compound & space group & system & theory & remark & energy of substitution [eV] \\
\hline
SrAuP & P63/mmc & Pb substituting for Au, 1 in 8 & r2SCAN & - & 2.28 \\
Ga2Se2Te & I41md & Br_Se center, 1 in 16 & r2SCAN & doubtful & 1.38 \\
YNiAl5 & P4/mmm & Hf_Y center, 1 in 4 & optB88-vdW & doubtful: it includes the strain energy of another functional's geometry & 0.41 \\
orthorhombic Cu2GeSe3 & Imm2 & Cl substituting for Se (next to 3 Cu and 1 Ge), 1 in 15 & SG4 & doubtful: it includes the strain energy of another functional's geometry & 0.26 \\